Calculated properties

Q: What does DD-PBE0 on HSE06 geometries give for Ga on Al's site next to N on O's site in α-Al2O3 (R-3c) (charge +2, spin 1/2, about C1 symmetry, nucleus: Ga with 5 O at 1.82 to 2.13 Å, part of the defect, 2.64 Å from the atom with the most spin)?
A: The ⁶⁹Ga quadrupolar coupling constant CQ is 32.0 MHz and the atomic spin population (Voronoi partitioning) is 0.003 electrons.

Task: estimate the HSE06 on r2SCAN geometries result for a Ga atom (bonded to 5 O; 3.77 Å from the defect) at interstitial H (charge -1; as a hydroxyl; nearest metals Zn at 2.5 Å, Zn at 2.5 Å, In at 2.7 Å, Ga at 2.7 Å and Zn at 3.2 Å) in a-InGaZnO (In:Ga:Zn = 2:1:3) (remark: such values missed their lab check; a learned potential made the glass; it may ionize in a larger cell; metals trap two of the electrons, and in HSE06 such forms are almost never as stable as charge +1).
Answer: quadrupole interaction constant C_Q of the ⁷¹Ga nucleus 6.6 MHz

Q: What does binary-encounter-Bethe (BEB) theory on G0W0 levels//ωB97X-D3(BJ) give for gaseous HfO(OH) (name: hydroxooxohafnium) (remark: not checked against measurements)?
A: The total electron-impact ionization cross section at 50 eV is 8.47 Å², the total electron-impact ionization cross section at 70 eV is 8.94 Å², the total electron-impact ionization cross section at 100 eV is 8.79 Å², the total electron-impact ionization cross section at 200 eV is 7.18 Å², the total electron-impact ionization cross section at 500 eV is 4.34 Å² and the total electron-impact ionization cross section at 1000 eV is 2.66 Å².

Task: estimate the PBEsol on HSE06 geometries result for a nearest-neighbor Cl(C)–B(Si) pair in 4H-SiC (4H polytype, charge +1, spin 1/2, on the hexagonal site of C and the quasi-cubic site of Si, about C1 symmetry, nucleus: Si with 3 C at 1.83 Å, 1 Cl at 2.48 Å and 3 Si at 2.64 Å, with the most spin).
Answer: atomic spin population (Voronoi partitioning) 0.257 electrons